Computed values

the gas-phase dissociative electron attachment e⁻ + Si(SiH3)F2 → Si(SiH3)F⁻ + F was studied in CCSD(T)//ωB97X-D3(BJ) (remark: not checked against measurements), where its thermochemical threshold Eth(0 K) equals 4.10 eV. Ru located at the Σ5 (001) twist grain boundary of fcc Cu (1 solute atom per 0.64 nm²) was studied in DFT (PBEsol) (remark: the same calculation in r2SCAN missed its lab check), where its impurity segregation energy from substitutional solution in bulk copper, energetically most favourable site (negative if bound) equals -0.05 eV. baddeleyite-type TiO2 with 2 Hf for Ti in 8 formula units (single SQS, zero stress, space group P1) was studied in r2SCAN+rVV10 (remark: not checked against measurements; the baddeleyite-type cell's phonons weren't tested), where its smallest unit-cell parameter equals 4.868 Å, its intermediate lattice parameter equals 4.948 Å, its longest lattice parameter equals 5.086 Å, its cell volume per formula unit equals 30.21 Å3 and its Δr_max from ideal atomic positions equals 0.11 Å. Within ωB97M-V/SMD//B3LYP-D4, the sixth transition state in the aqueous cleavage of the Si-N bond of Si(NH2)F2-NH2 (a cluster model of silicon nitride) by F⁻ (3 further explicit waters, etchant at 1 mol/L, associative path; at this point: H transfer) is found to have a Si–N(leaving group) Wiberg bond index of 0.41, an intrinsic atomic orbital partial charge on the central silicon atom of 1.91 e and a partial charge on the leaving nitrogen from intrinsic atomic orbital analysis of -0.77 e. the gas-phase abstraction PtCl2(CO)2 + SiCl3 → PtCl(CO)2 + SiCl4 was studied in ωB97M-V//ωB97X-D3(BJ) (remark: this method missed its lab check on transition metals' reaction enthalpies; strong spin-orbit coupling is left out), where its H(products) − H(reactants) at 298 K equals -144.3 kJ/mol, its reaction free energy ΔG at 100 °C and 1 bar equals -145.4 kJ/mol, its reaction free energy ΔG at 200 °C and 1 bar equals -145.6 kJ/mol, its reaction free energy ΔG at 300 °C and 1 bar equals -145.8 kJ/mol and its reaction free energy ΔG at 400 °C and 1 bar equals -146.0 kJ/mol. substitutional Cl on one Si site 1.5 Å below the Si-terminated CoSi2(111) surface was studied in BEEF-vdW on rescaled rev-vdW-DF2 geometries (remark: the same calculation in rev-vdW-DF2 missed its lab check on pure metals; the thin clean slab is slightly more stable with its upper planes slid; metastable, as the impurity lies over 1 eV lower away from the site), where its formation energy of substitutional Cl on the Si site relative to HCl(g) − 1/2 H2(g) and Si(s) equals 3.38 eV and its impurity segregation energy, E(this site) − E(same site type 6.1 Å deep) equals 0.05 eV. Within r2SCAN on r2SCAN+rVV10 geometries, 2H-WS2 (P63/mmc) with Ta on 4.17% of the W sites (7.7×10²⁰ cm⁻³) (bulk layered crystal, periodic array of neutral dopants, at the undoped r2SCAN+rVV10 lattice, no spin-orbit coupling) (remark: not checked against measurements) is found to have a shift of the valence band maximum on doping, referenced to the host atomic cores of 0.082 eV, a band-unfolding weight of the VBM state of 96 %, a Ta character at the top of the valence band of 3.1 %, a dopant-induced CB edge shift (host-core reference) of 0.036 eV, a CBM spectral weight of 97 % and a tantalum character of the conduction band edge of 0.6 %. Within r2SCAN+rVV10, monoclinic (P21/c) ZrO2 with Gd on 6.25% of the cation sites and Ta on 6.25% of the cation sites (stress-free, one quasi-random Zr28Gd2Ta2O64 cell) is found to have a mean Bader charge on Gd atoms of 2.19 e, a mean Bader charge on Zr atoms of 2.68 e, a mean Bader charge on Ta atoms of 3.03 e and a mean Bader charge on O atoms of -1.34 e. the cyclo-CH2CH2CH2CH2CHCH adsorption structure on Pt(111) was studied in detailed balance with unit sticking on r2SCAN+rVV10//rev-vdW-DF2 (remark: the same calculation in rev-vdW-DF2 missed its lab check on binding energies), where its log10(kd/s⁻¹) for desorption at 200 °C equals -1.6, its log10(kd/s⁻¹) for desorption at 300 °C equals 1.7 and its log10(kd/s⁻¹) for desorption at 400 °C equals 3.9. B3-type GaN with Dy at 16.7% cation-site occupancy (fully relaxed, single Ga40Dy8N48 SQS) was studied in DFT (PBEsol) (remark: not checked against measurements), where its E − Ewz equals 40.5 meV per formula unit. Within r2SCAN+rVV10, a free-standing (101) slab of tetragonal (P42/nmc) HfO2 with 6 cation layers (indexed on a 3.6 × 3.6 × 5.2 Å cell, bare, doped with 1 Ta for Hf and 1 N for O per 45 Å² cell, dopants in the second cation layer) (remark: not checked against measurements; includes the doped film's leaving its phase) is found to have a shortest interatomic distance between Ta and N of 2.01 Å and a bond-vector change averaged over bonds far from the dopants of 0.49 Å. Within dielectric-dependent range-separated hybrid r2SCAN, Fe substituting for Mo in free-standing monolayer 2H-MoSe2 (remark: the defect holds the carrier little better than the perfect sheet does; a charge is only barely stable; such values missed their lab check) is found to have an ε(-1/-2) − Ev of 2.38 eV, an Ec − ε(-1/-2) of 0.05 eV and a (-1/-2) charge transition level relative to the vacuum level of -3.60 eV.